Computed values

DFT-r2SCAN predicts that interstitial H in amorphous InGaZnO4 (cooled at 3 K/ps) (168-atom sample no. 8) (remark: a learned potential made the glass; the activation energy is too high, to judge by measurements) has a long-range migration barrier from the lowest-energy site, charge state +1 of 1.30 eV. DFT-HSE06 predicts that interstitial hydrogen in amorphous Ga2O3 (number of atoms: 180, sample index: 3) (remark: a learned potential made the glass; the activation energy is too high, to judge by measurements) has a long-range migration barrier from the lowest-energy site, charge state +1 of 1.33 eV. DFT-HSE06 gives hydrogen interstitial defect in a-Ga-Zn-O, Ga/Zn = 1/1 (number of atoms: 162, sample index: 8) (remark: a learned potential made the glass; the activation energy is too high, to judge by measurements) a long-range migration barrier from the lowest-energy site, charge state +1 of 1.19 eV. DFT-HSE06 gives hydrogen interstitial defect in amorphous In-Ga-Zn oxide of metal composition In:Ga:Zn = 1:4:1 (number of atoms: 174, sample index: 2) (remark: a learned potential made the glass; the activation energy is too high, to judge by measurements) a long-range migration barrier from the lowest-energy site, charge state +1 of 1.42 eV. DFT-HSE06 predicts that missing oxygen atom in amorphous In-Ga-Zn oxide with In, Ga and Zn in the atomic ratio 2:1:3 (number of atoms: 162, sample index: 4) (remark: a learned potential made the glass; not checked against measurements; corrected for the glass's own relaxation) has a long-range migration barrier from the lowest-energy site, charge state +2 of 1.69 eV. DD-PBE0 gives hydrogen interstitial defect in a-In-Zn-O, In/Zn = 1/1 (number of atoms: 162, sample index: 3) (remark: a learned potential made the glass; the activation energy is too high, to judge by measurements) a long-range migration barrier from the lowest-energy site, charge state +1 of 1.16 eV. HSE06 (relaxed in HSE06) predicts that missing oxygen atom in amorphous In-Ga-Zn oxide with In, Ga and Zn in the atomic ratio 1:2:1 (number of atoms: 171, sample index: 6) (remark: a learned potential made the glass; not checked against measurements) has a long-range migration barrier from the lowest-energy site, charge state +2 of 1.44 eV. DFT-HSE06 gives missing oxygen atom in amorphous In-Ga oxide with an In-to-Ga atomic ratio of 1:2 (number of atoms: 180, sample index: 5) (remark: a learned potential made the glass; not checked against measurements) a long-range migration barrier from the lowest-energy site, charge state +2 of 1.18 eV.